Simulation summary

We ran rev-vdW-DF2 on adsorbed cyclo-C(CH₂CH₃)CH₂CH₂CH₂CH₂CH on the (321) surface of molybdenum (remark: this method missed its lab check on binding energies) and found that its harmonic free energy of adsorption at 10 Pa and 200 °C is -0.56 eV, its harmonic free energy of adsorption at 10 Pa and 300 °C is -0.27 eV and its harmonic free energy of adsorption at 10 Pa and 400 °C is 0.02 eV.